{"compound": "calcium peroxide (CaO2)", "space_group": "I4/mmm, no. 139", "method": "DFT (LDA)", "computed bandgap energy [eV]": 2.86}
{"compound": "ordered HgSe0.25Te0.75", "space_group": "P3m1, no. 156", "method": "DFT-r2SCAN", "computed bandgap energy [eV]": 0.00}
{"compound": "TaNbS4", "space_group": "P3m1", "system": "4 + 4 superlattice", "method": "optB88-vdW", "computed bandgap energy [eV]": 0.00}
{"compound": "BaSrNi2Sn2", "space_group": "P21/m, no. 11", "system": "superlattice period 2 + 2", "method": "DFT-PBEsol", "computed bandgap energy [eV]": 0.00}
{"compound": "BaPt2CuAgAu", "space_group": "Pma2, no. 28", "system": "superlattice period 2 + 2", "method": "DFT-HSE06", "computed bandgap energy [eV]": 0.00}
{"compound": "TiSeS", "space_group": "Imma, no. 74", "system": "superlattice period 1 + 1", "method": "DFT-PBEsol", "computed bandgap energy [eV]": 0.00}
{"compound": "YAuO2", "space_group": "P63/mmc", "method": "DFT-HSE06", "computed bandgap energy [eV]": 3.72}
{"compound": "KNaCu2TeSe", "space_group": "P3m1", "system": "1 + 1 superlattice", "method": "DFT-HSE06", "computed bandgap energy [eV]": 0.91}